Computed values

amorphous InGaZnO4 generated with a cooling rate of 3 K/ps, O atom (of a hydroxyl; neighbours Zn at 1.96 Å (which has 4 O), In at 2.17 Å (6 O); H at 0.983 Å; 0.98 Å from the defect) at interstitial H (charge +1; as a hydroxyl; nearest metals Zn at 2.3 Å, Ga at 2.4 Å, In at 2.5 Å, In at 2.8 Å and Zn at 3.0 Å) by HSE06 on r2SCAN geometries (remark: such values missed their lab check; a learned potential made the glass; includes a lasting rearrangement of the glass) -> ¹⁷O QCC (C_Q) -5.03 MHz, quadrupolar asymmetry 0.54